Computed values

PBEsol predicts that Cu5 Pd6 Ta1 [Cmmm] has a Debye temperature from elastic constants of 338.0 K.
PBEsol predicts that Ca1 O4 [P2/m] has a Debye temperature from elastic constants of 397.6 K.
GFN1-xTB (tight binding) predicts that Al3 As5 Ga3 P1 [R3] has a Debye temperature from elastic constants of 318.1 K.
PBEsol predicts that Al3 Ta1 Ti2 [Cmmm] has a Debye temperature from elastic constants of 462.6 K.